Computed values

ScGaAlN3 (I4mm, no. 107), under biaxial strain of +4.5% in the (110) plane, other dimensions fixed by hybrid DFT (HSE06) => calculated electronic band gap 2.07 eV
ordered Zn0.2Cd0.8S0.2Se0.8 (Imm2, no. 44) by MACE-MPA-0 (machine-learned potential) => lowest Γ-point phonon frequency excluding acoustic modes (imaginary reported as negative) 33.03 cm^-1